Zn3Mg5O8 [#160], -0.75% (0001) biaxial strain by rigid-ion Morse (force field) → total energy per atom referenced to zero strain 1.227 meV per atom, ⟨σ∥⟩ (tension positive) -2.829 GPa
wurtzite gallium mononitride, uniaxial strain ε = -2% along [0001] by PET-OMAD-S (machine-learned potential) → total energy per atom referenced to zero strain 4.811 meV per atom, uniaxial stress (tension positive) -6.766 GPa
GeSi3O8 [#12], +1% (100) biaxial strain by rigid-ion Morse (force field) → total energy per atom referenced to zero strain 3.132 meV per atom, ⟨σ∥⟩ (tension positive) 5.784 GPa
GeSnC2 [R3m], +2.4% uniaxial strain along [0001], other dimensions held by PET-OMat-S (machine-learned potential) → total energy per atom referenced to zero strain 7.181 meV per atom, uniaxial stress (tension positive) 6.275 GPa